Simulation summary

At the DFT (PBE) level, Hg4Zn4S7Se (P3m1) (-4.5% uniaxial strain along [0001], other dimensions held) shows a theoretical band-gap energy of 0.3 eV.
According to DFT (PBEsol), MnCoNi6 (P4/mmm) (-1.6% (001) biaxial strain) has a density of electronic states g(E) within roughly 0.2 eV on either side of the Fermi level of 1.164 states/eV per atom, a spin polarization near EF of -60.20 %, a max. atomic spin moment ms of 3.171 Bohr magnetons, a strain-induced change in total energy of 4.921 meV/atom and a mean biaxial stress (tension positive) of -4.865 GPa.